DFT results

Free holes in rhombohedral ordered Mg0.5Zn0.5Se in No. 160 was studied in r2SCAN + spin-orbit coupling, where its maximum power factor per unit relaxation time (PF/τ) at room temperature equals 8.3 ×10¹⁰ W/(m K² s), its maximum power factor per unit relaxation time (PF/τ) at 600 K equals 25 ×10¹⁰ W/(m K² s) and its maximum power factor per unit relaxation time (PF/τ) at 900 K equals 49 ×10¹⁰ W/(m K² s). Ba3Hf2O7 in I4/mmm was studied in r2SCAN meta-GGA, where its frequency of the highest phonon mode equals 798 cm-1, its zone-center wavenumber ν_LO of the highest longitudinal mode equals 685 cm-1, its first moment of the normalized phonon density of states equals 265 cm-1, its T_D derived from the average phonon frequency equals 508 K, its largest gap in the phonon spectrum equals 20 cm-1 and its zero-point energy (ZPE) equals 49.2 meV per atom.